Computed values

1. CdI2-type FeBr2, two-dimensional structure, 4-layer: rev-vdW-DF2 work function Φ 5.42 eV
2. monoclinic GeSiN2O (0 0 1) surface in P21, no. 4, d_slab = 9.6 Å: HSE06 VBM depth below vacuum 7.40 eV
3. YbSi, (001) film, about 8 Å thick, with As for the outermost Si: PBEsol (remark: doubtful) N(E) within ~0.2 eV of EF 0.270 states/eV per atom
4. orthorhombic CaAg (0 1 0) surface in Cmcm, no. 63, d_slab = 5.7 Å: PBE work function Φ 2.62 eV
5. trigonal SnSi2Ge3 in P3m1, no. 156: PBE lattice parameter a 4.102 Å, cell parameter along the c axis 10.08 Å
6. Ge3H, two-dimensional structure, F substituted for the outermost H atoms: PBE average nearest-neighbour interatomic distance 2.125 Å, thickness t measured between outermost atomic centres 10.90 Å, shortest interatomic distance between a substituted site and the remainder of the film 1.771 Å
7. monoclinic MgZn5S3Te3 in Pm, no. 6, neutral tellurium vacancy (site 2 of 3), 24-atom host supercell, chemical potentials taken from the elemental phases: r2SCAN formation energy 3.11 eV
8. orthorhombic Ga2AlPAs2 (0 1 0) surface in Imm2, no. 44, d_slab = 18.0 Å: PBE calculated band gap 0.97 eV
9. Bi2FeAlO6 in R3, Ti substituting for Bi (site 2 of 2), 1 in 8: r2SCAN (remark: not the ground state) lattice parameter a 5.445 Å, cell parameter along the c axis 13.53 Å, ⟨d⟩ from the doped site to its 6 NNs 2.045 Å, relative change in volume per atom -2.118 %
10. cubic Ca3MgF8 in Pm-3m, no. 221: MACE-MPA-0 (machine-learned potential) highest Γ-point phonon frequency of the simulation cell 394.6 cm⁻¹
11. orthorhombic MgAgN (0 1 0) surface in Pnma, no. 62, d_slab = 5.4 Å: vdW-DF-C09 (remark: doubtful: it includes the strain energy of another functional's geometry) surface formation energy 1.54 J/m^2
12. GeBiSbTe4 in R3m, sheet, 2 layers: rev-vdW-DF2 (remark: doubtful) work function Φ 5.37 eV
13. WAs in P63mc, (10-10) surface, 7.9 Å film: r2SCAN+rVV10 (remark: doubtful: it includes the strain energy of another functional's geometry) surface formation energy -0.04 J/m^2
14. monoclinic In4GaAlP6 in Cm, no. 8: PET-OMAD-S (machine-learned potential) mean atomic volume 23.6 Å^3/atom
15. orthorhombic IrPtSi2 (0 1 0) surface in Pmc21, no. 26, d_slab = 6.0 Å: PET-OMat-S (machine-learned potential) surface formation energy 1.63 J/m^2
16. monoclinic AgPS3 in C2/m, no. 12: PBE enthalpy of formation -0.17 eV per atom
17. trigonal HfPtSe4 in P-3m1, no. 164: LDA+SOC N(E) within ~0.4 eV of EF 0.173 states/eV per atom
18. InP, (110) slab, thickness t ≈ 8 Å: HSE06 (remark: doubtful: this k-mesh is coarse for a metal) work function Φ 4.97 eV
19. monoclinic ordered TiGe0.25Si1.75 in C2, no. 5, zirconium-on-titanium substitution (site 2 of 3), 1 of 8 replaced: PBE ΔE_sub 0.14 eV
20. trigonal Al2InGaO6 (10-10) surface in P-3m1, no. 164, d_slab = 8.2 Å: HSE06@PBE calculated minimum direct band gap 3.500 eV
21. trigonal SnSi11 in P3m1, no. 156, antimony-on-silicon substitution (site 7 of 11), 1 of 44 replaced: MACE-MPA-0 (machine-learned potential) ΔE_sub 0.49 eV
22. TiSi2-type RuAl2, rhodium-on-ruthenium substitution, 1 of 8 replaced: PBE lattice parameter a 4.741 Å, lattice parameter b 8.060 Å, cell parameter along the c axis 8.853 Å, ⟨d⟩ from the doped site to its 10 NNs 2.676 Å, relative change in volume per atom 0.352 %
23. In3Ga2AsSb4 in R3m, (11-20) surface, 4.5 Å film: PBE VBM depth below vacuum 4.88 eV
24. rutile-type SiO2 (0 0 1) surface, d_slab = 12.1 Å: PET-OMat-S (machine-learned potential) surface formation energy 2.54 J/m^2 [experiment: SiO2 (amorphous): mean surface energy = 0.259 J/m² (296 K, surface in air, HF solution calorimetry)]